Q: What does r²SCANh give for zinc-blende Si$_{0.5}$Ge$_{0.5}$ in #216 (at a pressure of 4.5 GPa)?
A: The calculated band gap is 1.1 eV.
Measurements on Si0.5Ge0.5 (alloy, amorphous) find an optical gap of 1.43 eV (film, hydrogenated a-Si,Ge:H, about 50 at.% Ge, magnetron sputtered, Tauc plot).

Task: estimate the r2SCAN result for GaLaOTe$_{2}$ in #29.
Answer: calculated band gap 1.0 eV